Calculated properties

Calculations on an In atom (bonded to 5 O; to 6 O without the defect; 2.31 Å from the defect) at an O vacancy (charge +2; the missing O was bonded to 3 In and 1 Zn; nearest metals In at 2.3 Å, In at 2.5 Å, In at 2.6 Å, In at 2.8 Å and Zn at 2.9 Å) in indium zinc oxide (amorphous, 2 In per 1 Zn) with LAK on r2SCAN geometries (remark: such values missed their lab check, which had only other elements; a learned potential made the glass; includes a lasting rearrangement of the glass) yield a ¹¹⁵In C_Q of -147 MHz.
With RPBE//rev-vdW-DF2, we obtain for CH<sub>3</sub>C(CH<sub>3</sub>)N* dissociating to CH<sub>3</sub>C(CH<sub>2</sub>)N* + H* on Al/Cu-terminated θ-CuAl<sub>2</sub>(101) (remark: not checked against measurements) a reaction energy with each species adsorbed separately of 0.67 eV.
With r2SCAN molecular dynamics, we obtain for the recoil ejection of SiBr3 from the surface of pristine Si(100) in the p(2×2) buckled-dimer reconstruction after an uptake of 8.5 Br atoms nm⁻² (2.623 eV of recoil energy imparted along the outward normal to the entire SiBr<sub>3</sub> moiety, attached via 1 Si–Si bond with its Si lying 1.48 Å beneath the topmost atom, 1.18 nm² simulation cell, 0 K, single run) (remark: may be off, as the trajectory didn't conserve energy well) a restoring force on SiBr<sub>3</sub> at 39.58 fs of 1.36 eV/Å, a restoring force on SiBr<sub>3</sub> at 83.3 fs of 1.76 eV/Å, a restoring force on SiBr<sub>3</sub> at 146.89 fs of 1.68 eV/Å, a restoring force on SiBr<sub>3</sub> at 293.96 fs of -0.05 eV/Å and a restoring force on SiBr<sub>3</sub> at 484.74 fs of 0.04 eV/Å.
With PBE0-D3(BJ)/SMD//B3LYP-D4, we obtain for the aqueous cleavage of the Si-O bond of Si(OH)3-OSi(OH)2F (a cluster model of SiO2) by HF with H3O⁺ (3 further explicit waters, etchant at 1 mol/L, its parts already together, associative path) (remark: this method missed its lab check; the change with temperature is unreliable; a lower path may exist) a log10 of the per-bond transition state theory rate in s⁻¹ at 80 °C with 1 M preformed etchant complex of 2.0.
Calculations on oxygen adatom on Si-terminated NbSi<sub>2</sub>(10-12) bearing 13.7 preadsorbed oxygen atoms per square nanometre (periodic surface cell of 1.53 square nanometres) with rev-vdW-DF2 (remark: the surface itself rearranges; the layer rearranges into a higher form than its reference, and a lower one may exist; the layer has a lower arrangement that the search missed; may include a further rebuilding of the surface) yield a Bader charge on the adsorbate (net) of -1.60 e, an adsorbate-induced work function change of 0.03 eV and an ω<sub>max</sub> of the adsorbate (harmonic) of 691 cm-1.
With PBEsol on rescaled r2SCAN geometries, we obtain for cleavage fracture on a (111) plane decorated with In_Rh substitutional defects in Rh (space group #225) (4.0 In atoms/nm² (1 per 4 primitive surface cells), charge-neutral supercell, cleaved between atomic layers 2.19 Å apart) (remark: the same calculation in r2SCAN missed its lab check; may be of another magnetic state) an E<sub>seg</sub> per In atom (bulk → relaxed cleavage surface, negative values weaken cohesion) of -1.26 eV and a relative shift of the relaxed separation work from the pure-crystal value of -16.6 %.
With DFT-HSE06, we obtain for B on Al's site next to Si on Al's site in wurtzite AlN (space group P63mc) (charge 0, spin 1/2, about C1 symmetry, nucleus: Al with 4 N at 1.88 to 1.94 Å and 1 B at 2.46 Å, 2.46 Å from the atom with the most spin) a ²⁷Al nuclear quadrupole coupling constant (NQCC) of -2.09 MHz, an EFG asymmetry parameter η of 0.23, a Voronoi spin population of the atom of 0.072 electrons, a N<sub>s</sub>↑ − N<sub>s</sub>↓ in the atom's PAW sphere of -0.001 electrons, a N<sub>p</sub>↑ − N<sub>p</sub>↓ in the atom's PAW sphere of 0.011 electrons and a N<sub>d</sub>↑ − N<sub>d</sub>↓ in the atom's PAW sphere of 0.015 electrons.
With HSE06-D3//r2SCAN+rVV10, we obtain for InMe3 adsorbed on β-Si3N4(10-10) with 4.5 NH2 and 4.5 NH per nm² (coverage 0.76 per nm², intact) (remark: not checked against measurements) an energy of adsorption, negative when adsorption is favorable of -1.35 eV.
Calculations on a surface Ge atom (bonded to 3 Ge, and to C of the adsorbate; 0.4 Å below the adsorbate-free surface's top heavy atom) beside the adsorbed product of the step InMe3 → InMe2* + Me* on clean Ge(100)-p(2×2) with buckled dimers (areal coverage of 0.78 per square nanometer) with HSE06 ΔSCF on r2SCAN+rVV10 geometries (remark: its lab check passed, but had no case like this; a 3p hole stands in for the 3d one; the product may have lower forms) yield a binding energy E<sub>b</sub> of the germanium 3d5/2 level with respect to the vacuum level of the surface without adsorbates (calibrated to one measured line) of 33.91 eV and a binding energy offset of the germanium 3d5/2 photoemission peak from the substrate's own peak of 0.08 eV.
Calculations on thermal ALD of Ru on Ru(0001) from Ru(hfac)2(CO)<sub>2</sub>, then O<sub>2</sub> (doses: 10 Pa for 2 s then 100 Pa for 10 s, with 5 s purges, hfac: hexafluoroacetylacetonate) with a mean-field microkinetic model on r2SCAN+rVV10//rev-vdW-DF2 (worse than guessing on published processes) (remark: this model missed its lab check; the model has no sink for the precursor's carbon, so any that stays limits growth; no growth of Ru, with solid RuO2 favoured; that may be false, as this functional puts deposition too far uphill) yield a net growth per cycle of ruthenium at a deposition temperature of 100 °C of 0.00 atoms/nm², a net growth per cycle of ruthenium at a deposition temperature of 200 °C of 0.00 atoms/nm², a net growth per cycle of ruthenium at a deposition temperature of 300 °C of 0.00 atoms/nm² and a net growth per cycle of ruthenium at a deposition temperature of 400 °C of 0.00 atoms/nm².
With ωB97M-V/SMD//B3LYP-D4, we obtain for the first TS of the aqueous SiF<sub>3</sub>-N(CH<sub>3</sub>)<sub>2</sub> + H<sub>3</sub>PO<sub>4</sub> reaction (Si-N bond breaking, cluster model of SiCN) (3 further explicit waters, etchant at 1 mol/L, associative path; at this point: Si-O forms and 4 H transfers) a Wiberg index of the scissile Si–N bond to the leaving group of 0.68, an intrinsic atomic orbital (IAO) charge on the Si center of 2.09 e, an intrinsic atomic orbital (IAO) charge of the departing nitrogen of -0.64 e and a Wiberg bond index (WBI) for the incipient Si–O bond of 0.07.
With LAK on r2SCAN geometries, we obtain for an O atom (bonded to 3 Ga and 1 Zn; 2.97 Å from the defect) at an O vacancy holding one H (charge -1; as H on metal; the missing O was bonded to 1 In, 2 Ga and 1 Zn; nearest metals Zn at 2.1 Å, In at 2.2 Å, Ga at 2.2 Å, Ga at 2.8 Å and Zn at 3.1 Å) in amorphous In-Ga-Zn-O (In:Ga:Zn = 1:4:1) (remark: such values missed their lab check; a learned potential made the glass; it may ionize in a larger cell; metals trap two of the electrons, and in HSE06 such forms are almost never as stable as charge +1) a ¹⁷O QCC (C_Q) of -3.34 MHz.
With harmonic transition-state theory on r2SCAN+rVV10//rev-vdW-DF2, we obtain for the reaction Co(iPr-amd)2* → Co(CH3CH(CH3)NC(CH2)NCH(CH3)CH3)(iPr-amd)* + H* on Si-terminated CoSi2(111) precovered with 0.7 iPr-amd per nm² (1.49 nm² cell, iPr-amd: N,N'-diisopropylacetamidinate) (remark: the same calculation in rev-vdW-DF2 missed its lab check on clean surfaces' barriers; the barrier may be far too high, as the path may not begin at the reactant's lowest pose; may be too fast, as any rise to the separated fragments isn't counted; may be bound too weakly, as this method favours another spin) a log10 k<sub>fwd</sub> (s⁻¹) at 200 °C of -0.3, a log10 k<sub>fwd</sub> (s⁻¹) at 300 °C of 2.8, a log10 k<sub>fwd</sub> (s⁻¹) at 400 °C of 5.0 and a decadic logarithm of the reactive sticking coefficient at 300 °C in the absence of blocking by the layer of -8.1.
Calculations on interstitial Li atom at the Ga-type core of a perfect 60-degree dislocation in GaP (space group #216) (Burgers vector 1/2⟨110⟩, line along ⟨110⟩, glide plane (111), core structure: glide set, with a 5/7 ring and a single period, one defect per 15.4 Å of line) with DFT-r2SCAN yield a nearest-neighbor distance of Li in bulk, q = +1 of 2.39 Å and a Löwdin charge of Li in the bulk, charge state +1 of 0.77 e.
Calculations on Cr dopant on the Si sublattice at the C core of the 90° Shockley partial on the basal plane in CSi (space group #186) (4H polytype, Burgers vector 1/3⟨1-100⟩, line along ⟨11-20⟩, glide plane (0001), core structure: glide set, with the single-period reconstruction, one defect per 12.3 Å of line) with DFT-r2SCAN yield a nearest-neighbor distance of Cr in bulk, q = 0 of 1.95 Å, a Löwdin charge of Cr in the bulk, charge state 0 of 1.12 e, a Hirshfeld μ(Cr), bulk site, charge state 0 of 1.94 μB and a bulk defect relaxation volume (q = 0) of 3.0 Å3.
Calculations on Pca2₁ ZrO<sub>2</sub> with 3.12% Sc on cation sites and 1.56% H on anion sites (σ = 0, Zr<sub>31</sub>ScO<sub>63</sub>H SQS (one configuration), monodomain, direction 1 = longest axis, direction 3 = +P defined from the fluorite structure) with DFT-PBEsol (remark: not checked against measurements) yield a d33 of -2.3 pm/V, a d31 of -2.2 pm/V, a d32 of -3.1 pm/V, a d15 of -3.0 pm/V, a d24 of 9.2 pm/V and a d<sub>33</sub>,f of a substrate-clamped film along the c axis of -4.06 pm/V.
With HSE06 ΔSCF on r2SCAN+rVV10 geometries, we obtain for a C atom (in C6H18N3Zr; bonded to 3 H and N; one of 2 alike) of the adsorbed product of the step O-Zr(NEtMe)3* + NH3 → O-Zr(NH2)(NEtMe)2* + HNEtMe (earlier: Zr(NEtMe)4 binds at O-H and loses NEtMe as HNEtMe) on α-cristobalite SiO<sub>2</sub>(101) slab with single (Q3) silanols at a coverage of 4.9 nm⁻² (areal coverage of 0.61 per square nanometer) (remark: not checked against measurements; the product may have lower forms) a ΔBE C 1s vs. isolated Zr(NEtMe)4 molecule (C bonded to 3 H and N, 4-atom average) of 0.00 eV.
Calculations on the added Hf atom (originally bonded to 6 F) carrying 2 CO on HfF<sub>4</sub>(100) with one added HfF<sub>4</sub> unit (in-plane supercell area: 1.52 nm2) with r2SCAN+rVV10 yield a Bader charge of the Hf atom of 2.85 e, a total net charge on the ligands (Bader) of 0.14 e, an outward atomic displacement of Hf of -0.05 Å, a shortest bond distance from the Hf atom to the surface of 1.97 Å and a CN of Hf to the surface (remaining bonds, excluding ligands) of 4.
With r2SCAN+rVV10, we obtain for the reaction Zn-O + CH3OH → Zn-OCH3 + H-O of one molecule with one Zn-O bond in vitreous Zn<sub>2</sub>SiO<sub>4</sub> (at one 1.94 Å Zn–O bond chosen for a low-energy transition state, attacked Zn bonded to 4 O, leaving O bonded to 1 Si and 2 Zn at 91° and 164° to that bond, in the product) (remark: a learned potential made the glass; other bonds change too; the attacked bond doesn't fully break) a Zn···O separation of the attacked centre and the leaving atom of 2.20 Å, a Zn(attacked)–O(molecule) distance of 2.13 Å, a distance between the O of the molecule and the transferred H of 1.67 Å and a d(O_leaving–H_transferred) of 1.01 Å.
With transition-state theory on r2SCAN+rVV10, we obtain for the reaction Si-O + H2 → Si-H + H-O of one molecule with one Si-O bond in a-SiO_x with x = 1.75 (simulation cell: Si<sub>40</sub>O<sub>70</sub>) (attack on Si bonded to 4 O, cleaving one 1.63 Å bond to O that bridges 2 Si at 139°, site chosen for low product energy) (remark: not checked against measurements; the glass is a bond-switching model; no tunnelling or back reaction) a pre-exponential factor including the ZPE term at 900 °C (log10 of the value in s⁻¹) of 9.6.
With PW6B95-D3(BJ)//ωB97X-D3(BJ), we obtain for the gas-phase ligand exchange ReF6 + BCl3 → ReClF5 + BCl2F (remark: not checked against measurements; strong spin-orbit coupling is left out) an enthalpy of TS 1 of 2 at 298 K relative to the separated reactants, doublet surface of 80.5 kJ/mol.
With LAK on r2SCAN geometries, we obtain for an H atom (neighbours In at 1.86 Å (which has 5 O), In at 1.93 Å (5 O); nearest O at 2.47 and 2.51 Å) at an O vacancy with one H 3.3 Å away (charge 0; as H on metal; the missing O was bonded to 3 In; the metals nearest to the vacant site are In at 1.6 Å, In at 2.1 Å, In at 2.4 Å, In at 3.1 Å and In at 3.8 Å) in amorphous-phase In<sub>2</sub>O<sub>3</sub> (remark: not checked against measurements; a learned potential made the glass; this form is never the stable one in HSE06) an isotropic part of the ¹H hyperfine tensor of 9.7 MHz, a ¹H HFCC (smallest-magnitude principal component) of 8.7 MHz, a principal hyperfine parameter A<sub>ii</sub> of ¹H (second largest in magnitude) of 9.0 MHz and a principal value of A(¹H) with the largest magnitude of 11.4 MHz.
With HISS, we obtain for substitutional C on an O site with added H near the amorphous HfO<sub>2</sub>/amorphous In<sub>3</sub>GaZn<sub>2</sub>O<sub>8</sub> interface (at a depth of 0.5 Å in amorphous In<sub>3</sub>GaZn<sub>2</sub>O<sub>8</sub> from interface 1) (remark: one site in one model; the glass itself may hold the carrier; the passivant doesn't stay bonded at the defect; the defect moves or rebonds away from this site; includes a wider rearrangement of the stack; the same calculation in HSE06 missed its lab check) an E<sub>t</sub> − E<sub>v</sub> (+7/+3), a-In<sub>3</sub>GaZn<sub>2</sub>O<sub>8</sub> of 2.94 eV.
Calculations on Br at the coincidence interface of Cu(111) with N-terminated TiN(111) (most stable site, one solute atom per 0.66 nm², matched at 4:3 surface cells, rotated by 30°, TiN strained by -2.4% and -2.4%) with DFT-r2SCAN (remark: an idealized interface, with no sites tried inside the TiN) yield a shortest Br–Cu interatomic distance involving the solute of 2.38 Å, a shortest Br–N interatomic distance involving the solute of 2.70 Å, a Bader charge of the Br solute of -0.40 e and a Voronoi volume of the Br solute of 12.6 Å3.